Computed values

Within DD-PBE0 on HSE06 geometries, V(Mg) in rocksalt MgO (charge -1, spin 1/2, about C4v symmetry, nucleus: O with 5 Mg at 2.14 to 2.22 Å, with the most spin) (remark: HSE06, which gave the structure, may spread the hole too far) is found to have an isotropic ¹⁷O HFCC of -53.5 MHz, an anisotropic part b of the ¹⁷O hyperfine interaction (A∥ = a_iso + 2b) of -124 MHz, an electric quadrupole interaction constant eQV_zz/h of O-17 of -15.7 MHz and a site spin magnetisation (Voronoi-cell integration) of 0.840 electrons. I(As) in cubic GaAs (best-case growth conditions for incorporation, μ_I = -1.06 eV and μ_As = -0.9 eV with the elemental standard states as zero) was studied in r2SCAN with HSE06 band edges + a hydrogenic model with r2SCAN's band mass (remark: not converged with the cell's size; not checked against measurements), where its charge-state +1 formation energy (E_F at the VB maximum) equals 1.95 eV and its charge-state 0 formation energy (E_F at the VB maximum) equals 3.30 eV.